InGaZnO$_{4}$ in the amorphous state, reaction Zn-O + HF → Zn-F + H-O of one molecule with one Zn-O bond, at one 1.97 Å bond picked as typical, with the attacked Zn bonded to 5 O, and the leaving O to 1 Ga, 1 Zn and 1 In at angles of 99° and 126° to the bond, in the product by r²SCAN+rVV10 (remark: a learned potential made the glass; other bonds change too; the molecule falls apart with no barrier; the attacked bond doesn't fully break) -> Bader charge of the attacked Zn 1.35 e, Bader charge of the leaving O -1.32 e, Bader charge of the molecule's F -0.80 e, Bader charge of the transferred H 0.63 e